DFT results

A Zn atom (bonded to 4 O; 3.27 Å from the defect) at an O vacancy holding two H (charge 0; as two H on metals; the missing O was bonded to 2 Ga and 1 Zn; nearest metals Ga at 1.9 Å, Zn at 2.1 Å, Ga at 2.5 Å, Ga at 3.1 Å and Zn at 3.4 Å) in amorphous InGaZnO₄ (a-InGaZnO₄) was studied in r2SCAN (remark: such values missed their lab check; a learned potential made the glass), where its quadrupole coupling C_Q of ⁶⁷Zn equals 25.3 MHz and its field-gradient asymmetry η equals 0.30.
A Zn atom (bonded to 4 O at 1.94 to 2.08 Å) in amorphous In-Ga-Zn-O (In:Ga:Zn = 1:1:2) (quenched, defect-free, sample ID 2) was studied in HSE06 on r2SCAN geometries (remark: such values missed their lab check; a learned potential made the glass), where its quadrupole coupling C_Q of ⁶⁷Zn equals 24.3 MHz.
Within r2SCAN, a Zn atom (bonded to 4 O at 1.89 to 2.08 Å) (the higher in coupling of 2 such) in a-InZnO (In:Zn = 1:1) (quenched, defect-free, sample ID 2) (remark: such values missed their lab check; a learned potential made the glass) is found to have a quadrupole coupling C_Q of ⁶⁷Zn of 33.7 MHz and a field-gradient asymmetry η of 0.61.
Within HSE06 on r2SCAN geometries, a Zn atom (bonded to 3 O; to 4 O without the defect; 2.43 Å from the defect) at an O vacancy holding one H (charge +1; as H on metal; the missing O was bonded to 1 In and 2 Zn; nearest metals Zn at 1.9 Å, In at 2.1 Å, Zn at 2.4 Å, Zn at 3.0 Å and Zn at 3.0 Å) in amorphous In-Ga-Zn-O (In:Ga:Zn = 1:3:6) (remark: such values missed their lab check; a learned potential made the glass) is found to have a quadrupole coupling C_Q of ⁶⁷Zn of 57.0 MHz.